DFT results

RuSi [Cmcm] / r2SCAN / V/N 13.1 Å3/atom
C15 CaIr2 / r2SCAN / ρ 13.21 g/cc / energy relative to the most stable decomposition products 21 meV per atom / atomization energy per atom 5.97 eV/atom / density of states at the Fermi level 0.61 per eV per atom
Y2MgGeO6 [P21/c] / HSE06 / electronic dielectric constant 3.76 / lowest zone-center optical phonon frequency 112 cm-1 / highest zone-centre phonon wavenumber with the longitudinal-optical (LO) correction 707 cm-1
K2HF [R-3m] / derived from HSE06, and from the study of self-trapping (r2SCAN, with the carrier's self-interaction removed), with any spin-orbit correction / calculated energy gap, corrected for any spin-orbit coupling, minus the depth of the self-trapped hole (STH) state measured from the VBM 0.31 eV
SrYPd6B [F-43m], (311) surface / r2SCAN / surface energy 1.39 J m-2
GeW2AsSe4 [P-6] / HSE06 / calculated VBM–CBM gap 1.34 eV
TlLuO2 [R-3m] / r2SCAN+rVV10 / rigidity modulus 47 GPa / E 122 GPa
RbKLiAlAs2 [C2/m] / HSE06+D3 / calculated direct band gap 2.66 eV / calculated energy gap including spin-orbit interaction 2.53 eV / ρ 3.58 g/cc / energy relative to the most stable decomposition products 3 meV per atom
half-Heusler LiCdP [F-43m], (111) surface / r2SCAN+rVV10 (remark: may be polar) / surface energy 0.77 J m-2
KSc2Hf2N5 [R-3m] / r2SCAN / V/N 12.8 Å3/atom
Ca23ZrW7PoO48 [P-1] / r2SCANh / net magnetic moment μ 0.00 μ_B/atom
PdSe (100) surface [P42/m] / r2SCAN / E_vac − E_F 5.30 eV
InTaF6 [Ia-3] / HSE06 / calculated VBM–CBM gap 4.63 eV
CaPdAl6 (101) surface [P4/mmm] / r2SCAN / E_vac − E_F 3.72 eV
YAlTe3 [Cmc21] / derived from HSE06, and from the study of doping limits (r2SCAN+rVV10, against HSE06's band edges) / separation of the n-type and p-type Fermi-level pinning energies 1.82 eV
KTaO3 [Pm-3m] / r2SCAN / bulk modulus 209 GPa [experimental value: bulk modulus = 230 GPa]
Nb11FeSi24 [C222] / r2SCAN / net magnetic moment μ 0.00 μ_B/atom
Ba2Sr2Ga2TiTeO12 [R-3m] / HSE06 / calculated VBM–CBM gap 2.65 eV
HgBeTe2 [I-42d] / G0W0 from r2SCAN (with r2SCAN's spin-orbit coupling added) / calculated direct QP gap minus fundamental QP gap (G_0W_0, SOC included) 0.00 eV
ZrInBi [P4/nmm] / r2SCAN+rVV10 / E_form -0.33 eV/atom
Lu2HfS5 [C2/m] / HSE06 / calculated direct band gap 2.65 eV / calculated energy gap including spin-orbit interaction 2.26 eV
NaPb2NdTi4O12 [Pm] / r2SCAN / E_form -2.90 eV/atom
BaThSbS [R3m] / r2SCAN+rVV10 / E_form -1.68 eV/atom
Ta2WRe4Al [I4/mmm] / r2SCAN / ρ 17.64 g/cc / energy relative to the most stable decomposition products 44 meV per atom / atomization energy per atom 7.53 eV/atom / density of states at the Fermi level 0.44 per eV per atom
Li4MgGe2TeSe6 [Cc] / r2SCAN / V/N 25.0 Å3/atom
La2YMgO5Cl [P21/c] / r2SCAN+rVV10 / ρ 5.58 g/cc / energy relative to the most stable decomposition products 69 meV per atom / atomization energy per atom 6.54 eV/atom
Y4Al4O11 [P1] / r2SCAN / bulk modulus 186 GPa
Mo7Sb8S14 [P3] / r2SCAN+rVV10 / V/N 24.4 Å3/atom
Ba5Si4O8Cl10 [P-3m1] / r2SCAN / ρ 3.16 g/cc / energy relative to the most stable decomposition products 36 meV per atom / atomization energy per atom 5.34 eV/atom
BiAsO3 [P-1], Ge on As's site / r2SCAN, against HSE06's band edges / donor ionization energy 1.28 eV / acceptor ionization energy 2.24 eV / min(E_T − E_V, E_C − E_T) for the deepest defect level 1.28 eV
LiMgAl2SbTe3 [Cm] / r2SCAN+rVV10 / V/N 30.5 Å3/atom
Nd3Cu3Sb4 [R3m] / r2SCAN+rVV10 / minimum anti-site pair energy 1.17 eV